Computed values

At the DFT-HSE06 level, Cs₂CoClF₅ in I4mm (remark: doubtful: the cells may be in different spin or electronic states, so their differences needn't come from the stated change) shows a theoretical band-gap energy of 2.95 eV.
At the PET-OMat-S (machine-learned potential) level, Sn3Pb3S2Se4 in C2 (-1% biaxial strain in the (010) plane) shows a lowest Γ-point phonon frequency excluding acoustic modes (imaginary reported as negative) of 27.23 cm^-1.
According to MEAM (force field), Co₃NiMn₄ in Im-3m has a highest Γ-point phonon frequency of the simulation cell of 282.0 cm^-1 and an excess enthalpy over a mechanical mixture of Pm-3m NiMn and Pm-3m CoMn of 17.72 meV atom⁻¹.
At the DFT-HSE06 level, Ta₄Mo₃ in P6/mmm shows a lowest Γ-point phonon frequency excluding acoustic modes (imaginary reported as negative) of 105.3 cm^-1.
According to DFT-PBEsol, Hf₂MoIn in P4/mmm (at 6 GPa) has a DOS within ~0.2 eV of E_F of 0.548 states/eV per atom and an average band velocity magnitude at E_F of 4.382 10⁵ m/s.
According to DFT-r2SCAN, Mg₂Cd₂ZnSe₅ in Imm2 has a formation energy per atom of -1.05 eV atom⁻¹.
At the HSE03 level, LiCaN in P4₂/mmc shows a theoretical band-gap energy of 1.86 eV.
At the HSEsol level, PtPdAgIn in Pmmm shows an atomic volume of 16.1 Å³ per atom.
According to DFT-r2SCAN, B19 MoRh has a DOS within ~0.2 eV of E_F of 0.761 states/eV per atom and an average band velocity magnitude at E_F of 5.218 10⁵ m/s.
According to DFT-r2SCAN, Ca₂Pb₃O₈ in C2/m (remark: doubtful) has a directionally averaged hole effective mass (harmonic mean) of 3.848 m_e.
At the DFT (LDA) level, BaScCuTe₃ in Cmcm shows an atomic volume of 27.1 Å³ per atom.
According to DFT-PBEsol, YMgLaAg in F-43m (remark: without LO-TO splitting) has a highest phonon wavenumber at q = 0 (without LO–TO splitting) of 216 cm^-1.